Calculated properties

| Compound | Symmetry | System | Functional | Remark | Result |
|---|---|---|---|---|---|
| Fm-3m LiI(110) on P63/m Ba4Ta2O9(10-10) | - | - | r²SCAN+rVV10 | - | work of separation 0.706 J/m²; minimum atom–atom distance between film and substrate 1.85 angstrom; interfacial dipole shift 2.95 eV |
| film of Ru(10-10) [P63/mmc] on BaWO4(001) [I41/a], lattice match 2 | - | - | r²SCAN+rVV10 with HSE06 band edges | this method failed a lab check: a barrier's change between two metals on one substrate | electron Schottky barrier 1.92 eV; hole Schottky barrier 4.30 eV |
| InAsP (68.75% P)–In0.9375Ga0.0625As0.1875P0.8125 heterointerface (substrate: InP(001)) | - | - | HSE06 with spin–orbit coupling | - | conduction band offset of In0.9375Ga0.0625As0.1875P0.8125 with respect to InAs0.3125P0.6875 0.0674 eV; valence band offset of InAs0.3125P0.6875 with respect to In0.9375Ga0.0625As0.1875P0.8125 0.105 eV; calculated band gap Eg of InAs0.3125P0.6875 1.02 eV; calculated band gap Eg of In0.9375Ga0.0625As0.1875P0.8125 1.19 eV |
| BaF2(110) [Fm-3m]/MgO(100) [Fm-3m] interface | - | - | r²SCAN+rVV10 with HSE06 band edges | - | valence band offset of BaF2 with respect to MgO -3.55 eV; conduction band offset of BaF2 with respect to MgO -1.41 eV |
| InSe(0001) [R3m]/AlF3(01-12) [R-3c] interface | - | - | r²SCAN+rVV10 with HSE06 band edges | - | valence band offset of InSe with respect to AlF3 7.73 eV; conduction band offset of InSe with respect to AlF3 -1.90 eV |
| HfZr4Ta2Nb3Al30 | I4mm | - | PBEsol | - | magnetic moment 0.00 Bohr magnetons per atom |
| Ag(111) [Fm-3m]/ZrO2(100) [P42/nmc] junction, lattice match 4 | - | - | r²SCAN+rVV10 | - | minimum atom–atom distance between film and substrate 2.43 angstrom; interfacial dipole shift 0.846 eV |
| RuO2(110) [P42/mnm]/CuI(110) [F-43m] junction | - | - | r²SCAN+rVV10 | - | minimum atom–atom distance between film and substrate 1.90 angstrom; interfacial dipole shift 0.830 eV |
| CdF2(110) [Fm-3m]/SiO2(10-10) [P3221] junction | - | - | r²SCAN+rVV10 | - | minimum atom–atom distance between film and substrate 1.60 angstrom |
| γ′-Ni3Al | Pm-3m | partner: Zn(0001) | r2SCAN | - | r2SCAN work of adhesion to Zn(0001) 2.72 J/m² |
| TiNi9Ge2 | P4/mmm | - | r2SCAN | - | magnetic moment 0.00 Bohr magnetons per atom |
| CuAu3(100) [Pm-3m]/SrO(100) [Fm-3m] junction | - | - | r²SCAN+rVV10 | - | minimum atom–atom distance between film and substrate 1.94 angstrom; interfacial dipole shift 2.51 eV |
| film of TiSb2(101) [I4/mcm] on ZrO2(001) [P42/nmc] | - | - | r²SCAN+rVV10 with HSE06 band edges | this method failed a lab check: a barrier's change between two metals on one substrate | electron Schottky barrier 1.02 eV; hole Schottky barrier 4.67 eV |
| film of V(100) [Im-3m] on 4H SiC(10-10) | - | - | r²SCAN+rVV10 with HSE06 band edges | this method failed a lab check: a barrier's change between two metals on one substrate | electron Schottky barrier 1.51 eV; hole Schottky barrier 1.63 eV |
| Zn2GaTaN4 | I-42m | - | DD-RSH-CAM with spin-orbit coupling | - | calculated energy band gap 3.85 eV |
| Pt(111) [Fm-3m]/CdS(0001)A [P63mc] junction | - | - | r²SCAN+rVV10 | this method failed a lab check: work of separation | work of separation 2.01 J/m² |